Calculated properties

RPBE run on Lu2MoTc3 [P63/mmc] (remark: +2.36 eV on another face) finished: adsorption energy of H less that of S by RPBE = 2.05 eV
RPBE run on Ti3Mo2Tc3 [Immm] (remark: +1.94 eV and +2.18 eV on other faces) finished: adsorption energy of H less that of S by RPBE = 1.90 eV